PtBi2 (platinum dibismuthide) (P-3m1) was studied in r2SCAN+rVV10, where its E_f equals -0.21 eV/atom.
MnRbO2 (Pmmn) was studied in r2SCAN+U+rVV10, where its total magnetic moment per atom equals 0.00 μB per atom.
HfPb2O4 (P21/c) was studied in DFT (PBE), where its total magnetic moment per atom equals 0.00 μB per atom.
Mn2NbB2C (Cmmm) was studied in DFT (PBE), where its E_f equals -0.49 eV/atom.